Simulation summary

Compound & Space group & System & Functional & Remark & Result \\
\hline
ScPt$_{5}$Sb & P4/mmm & pressurized to 4.5 GPa & r²SCAN+D3(BJ) & - & DOS near E$_{F}$ (about ±0.2 eV) 0.140 states/eV per atom \\
Y$_{2}$Zr$_{6}$SO & Fm-3m & - & SCAN & - & DOS near E$_{F}$ (about ±0.2 eV) 0.619 states/eV per atom \\
gamma-CuTi-type TiAg & - & uniaxial [110] strain of -0.8% & HLE17 & - & DOS near E$_{F}$ (about ±0.2 eV) 0.787 states/eV per atom \\
Mn$_{2}$FePd$_{6}$ & Fmmm & - & EV93 & not the ground state & DOS near E$_{F}$ (about ±0.2 eV) 0.673 states/eV per atom; spin polarization around the Fermi energy -45.91 %; largest on-site spin moment 3.801 μB \\
Zr$_{4}$N$_{3}$ & C2/m & - & DFT-r2SCAN & - & DOS near E$_{F}$ (about ±0.2 eV) 0.359 states/eV per atom; G$_{Hill}$ 112.2 GPa; Young's modulus E in the Hill approximation 285.8 GPa; Poisson's ratio ν$_{H}$ in the Hill approximation 0.273; v$_{L}$ (polycrystal) 7.185 km/s; transverse wave speed c$_{T}$ in a polycrystalline solid 4.014 km/s \\
Yb$_{2}$AgAuIn$_{4}$ & Amm2 & +3% [010] uniaxial strain, lateral dimensions fixed & DFT-PBEsol & doubtful: the average over energy may be far from the value at the Fermi level itself, and can even change the other way & DOS near E$_{F}$ (about ±0.2 eV) 2.359 states/eV per atom \\
Fe$_{3}$Al$_{2}$ & Fdd2 & ε$_{biax}$ = -0.8% in the (010) plane & DFT-r2SCAN & doubtful: the average over energy may be far from the value at the Fermi level itself, and can even change the other way & DOS near E$_{F}$ (about ±0.2 eV) 0.525 states/eV per atom \\
HfPdCu & I4mm & ε$_{biax}$ = -1% in the (110) plane & r²SCAN+D3(BJ)-ATM & - & DOS near E$_{F}$ (about ±0.2 eV) 0.355 states/eV per atom; mean carrier speed at the Fermi energy 5.385 10⁵ m/s; strain energy per atom 3.834 meV per atom; average in-plane normal stress (+ tensile, − compressive) -3.945 GPa \\